Cs4CdZnPb2 (C2/m) was studied in DFT-PBEsol, where its formation energy per atom equals -0.15 eV atom⁻¹. Sr2Cu2MgO2Se2 (I4/mmm) was studied in GAM, where its formation energy per atom equals -1.32 eV atom⁻¹. Within evGW@r2SCAN, K3Na2Br5 (I4/mmm) (with the lattice vectors of K3In2Br5) is found to have a calculated bandgap of 7.24 eV. VTiNbS6 (Cm) (-0.75% axial strain in the [010] direction) was studied in DFT (LDA), where its magnetic moment equals 0.00 μ_B/atom. Within r2SCAN+D3(BJ), C16H4F6P2S2 (P-1) is found to have a formation energy per atom of -0.35 eV atom⁻¹. Within DFT-PBEsol, Sc2CrPd9 (P4/mmm) is found to have a mean density of states in a window of roughly ±0.4 eV centred on E_F of 0.845 states/eV per atom, a spin polarization near E_F of 26.34 % and a largest local magnetic moment (spin contribution) of 2.675 Bohr magnetons. Within MACE-MPA-0 (machine-learned potential), HfScAl (P63/mmc) is found to have a G_H of 53.49 GPa, a Hill-averaged Young's modulus of 132.6 GPa, an elastic modulus C11 of 146.3 GPa, an elastic modulus C12 of 71.12 GPa, an elastic modulus C13 of 35.04 GPa and an elastic modulus C33 of 186.8 GPa. Within rVV10, C28H24N2O4S4 (P-1) (at 2 GPa) (remark: doubtful: the cell isn't fully relaxed) is found to have a hole eff. mass (directional harmonic avg.) of 7.490 m₀.